Computed values

We ran WC on Ni substituting for Fe in L12 FePd3 (Pm-3m) (25% Ni) and found that its density of states within about 0.4 eV of the Fermi level is 1.097 states/eV per atom, its spin polarisation near the Fermi level is -37.20 %, its net spin moment of the cell is 13.81 μB and its largest spin moment on one atom is 3.291 μB.
When Co substituting for Fe in ScFeGe (P4/nmm) (1 in 8) is calculated with HSE06, the density of states within about 0.4 eV of the Fermi level is 0.328 states/eV per atom, the spin polarisation near the Fermi level is -38.49 %, the net spin moment of the cell is 21.04 μB and the largest spin moment on one atom is 2.995 μB.
We ran SOGGA on Ti3Ta2Al2C3 (R3m) and found that its density of states within about 0.4 eV of the Fermi level is 0.344 states/eV per atom.
When TiIrSi (Pnma) is calculated with r2SCAN+SOC, the density of states within about 0.4 eV of the Fermi level is 0.610 states/eV per atom.
When C15 CeNi2 is calculated with r²SCAN, the density of states within about 0.4 eV of the Fermi level is 2.046 states/eV per atom.
When Pd incorporated on the Ag sublattice in Ba4AgZn (P4/mmm) (dopant: Pd, 25%) is calculated with optB88-vdW, the density of states within about 0.4 eV of the Fermi level is 1.047 states/eV per atom.
When MoRh6Ge (P4/mmm) is calculated with optB86b-vdW, the density of states within about 0.4 eV of the Fermi level is 0.720 states/eV per atom.
When Au incorporated on the Ag sublattice in Pd3AgZn (C2/m) (sublattice concentration 1/6) is calculated with PBEsol, the density of states within about 0.4 eV of the Fermi level is 0.501 states/eV per atom.
We ran HSE06 on a neutral Te vacancy (site 2 of 3) in a sheet of Mo2SeTe3 (36-site supercell) and found that its density of states within about 0.4 eV of the Fermi level is 0.144 states/eV per atom.
When W incorporated on the Nb sublattice in NbAl5 (C2/c) (sublattice concentration 1/6) is calculated with r²SCAN (remark: doubtful: the average over energy may be far from the value at the Fermi level itself, and can even change the other way), the density of states within about 0.4 eV of the Fermi level is 0.239 states/eV per atom.
We ran PBEsol on Ag incorporated on the Ti sublattice in Hf2Nb2TiC5 (R3m) (sublattice concentration 1/4) and found that its density of states within about 0.4 eV of the Fermi level is 0.355 states/eV per atom.
When SrAl (Cmcm) is calculated with r2SCAN+SOC, the density of states within about 0.4 eV of the Fermi level is 0.702 states/eV per atom.
We ran PBEsol on Mg incorporated on the Ca sublattice in CaNiCu4 (P-6m2) (dopant: Mg, 16.7%) and found that its density of states within about 0.4 eV of the Fermi level is 0.379 states/eV per atom.
We ran r²SCAN on CrRu3 (Imm2) and found that its density of states within about 0.4 eV of the Fermi level is 0.941 states/eV per atom.
We ran optB88-vdW on Sr3In7Ga4 (P-1) and found that its density of states within about 0.4 eV of the Fermi level is 0.365 states/eV per atom.
When Ag incorporated on the Pt sublattice in Mg4IrPtAl2 (P-6m2) (sublattice concentration 1/4) is calculated with LDA, the density of states within about 0.4 eV of the Fermi level is 0.395 states/eV per atom.
We ran PBEsol on Sb incorporated on the Ca sublattice in CaTi2O4 (Cmcm) (sublattice concentration 1/6) and found that its density of states within about 0.4 eV of the Fermi level is 0.428 states/eV per atom.
When Na incorporated on the Ca sublattice in Ca2Pd3AuAl4 (P-4m2) (sublattice concentration 1/8) is calculated with HSE06, the density of states within about 0.4 eV of the Fermi level is 0.379 states/eV per atom.
When MoWVSnS8 (Cm) is calculated with r2SCAN+D3(BJ), the density of states within about 0.4 eV of the Fermi level is 0.209 states/eV per atom, the spin polarisation near the Fermi level is 34.53 %, the largest spin moment on one atom is 1.234 μB and the energy of mixing from W2VSnS8 and Mo2VSnS8 in the Imm2 structure is -1.498 meV/atom.
We ran PBEsol on In incorporated on the Si sublattice (4-fold site) in CoPdGe2Si2 (R3m) (sublattice concentration 1/8) and found that its density of states within about 0.4 eV of the Fermi level is 0.311 states/eV per atom.
When La2Ir4CuGa3 (P-4m2) is calculated with HSEsol, the density of states within about 0.4 eV of the Fermi level is 0.324 states/eV per atom.
When a neutral Mg vacancy (next to 4 Ga and 5 Mg) in BaMg3Ga2 (P-1) (36-atom cell) is calculated with AM05, the density of states within about 0.4 eV of the Fermi level is 0.516 states/eV per atom.
We ran PBEsol on a neutral Zr-on-Rh antisite in Zr2MoRh (Fm-3m) (32-atom cell) (remark: doubtful) and found that its density of states within about 0.4 eV of the Fermi level is 0.704 states/eV per atom.
When ZrPtSe2Te2 (P-3m1) is calculated with HISS, the density of states within about 0.4 eV of the Fermi level is 0.172 states/eV per atom.
We ran LDA on Ir2Al3 (P-3m1) and found that its density of states within about 0.4 eV of the Fermi level is 0.484 states/eV per atom.
We ran vdW-DF3-opt2 on Hf2GeN (P6_3/mmc) and found that its density of states within about 0.4 eV of the Fermi level is 0.391 states/eV per atom.
When Cl incorporated on the P sublattice (4-fold site) in Sr2Pd4P3 (I-4m2) (sublattice concentration 1/15) is calculated with r²SCAN, the density of states within about 0.4 eV of the Fermi level is 0.361 states/eV per atom.
We ran LDA on Fe substituting for Ir in UIr3B2 (P6/mmm) (1 in 18) and found that its density of states within about 0.4 eV of the Fermi level is 1.191 states/eV per atom, its spin polarisation near the Fermi level is 56.76 %, its net spin moment of the cell is 10.79 μB and its largest spin moment on one atom is 1.768 μB.
We ran r²SCAN on MgNi6Ge6 (P6/mmm) and found that its density of states within about 0.4 eV of the Fermi level is 0.445 states/eV per atom.
When a neutral N vacancy (site 1 of 3) in VW5N6 (P-6m2) (48-site supercell) is calculated with HSE06, the density of states within about 0.4 eV of the Fermi level is 0.371 states/eV per atom.
We ran r2SCAN+SOC on CaMnIrO4 (P2/m) and found that its density of states within about 0.4 eV of the Fermi level is 0.232 states/eV per atom, its largest spin moment on one atom is 3.742 μB and its largest orbital moment on one atom, in size is 0.010 μB.
We ran r²SCAN on neutral antisite Nb on the Al sublattice in NbPd2Al (P4/mmm) (32-site supercell) and found that its density of states within about 0.4 eV of the Fermi level is 0.660 states/eV per atom.